* decomposition of SiH₄* to SiH₃* + H* over silicon-terminated tetragonal WSi₂(112) with preadsorbed chlorine (8.0 atoms/nm²), 1.24 nm² cell: harmonic transition-state theory on rev-vdW-DF2 (remark: this method missed its lab check on clean surfaces' barriers; the layer has a lower arrangement that the search missed; the surface itself rearranges; counts from the reactant's rearranged layer; may include a further rebuilding of the surface) base-10 logarithm of the reaction probability per incident gas molecule at 300 °C, if not blocked by the layer -15.4